Calculated properties

According to PBEsol on r2SCAN+rVV10 geometries, perovskite BaTiO3 with 4 La for Ba and 4 Ga for Ti in 8 formula units (one quasi-random cell, stress-free, space group Cc, pseudocubic axes a ≤ b ≤ c) (remark: not checked against measurements) has an average a-axis dynamical effective charge of barium of 2.86 e, an average Born effective charge of Ba along the b axis of 2.86 e, a mean Born effective charge Z*$_{cc}$ of Ba of 2.91 e, an average a-axis dynamical effective charge of lanthanum of 4.27 e, an average Born effective charge of La along the b axis of 4.27 e and a mean Born effective charge Z*$_{cc}$ of La of 4.36 e.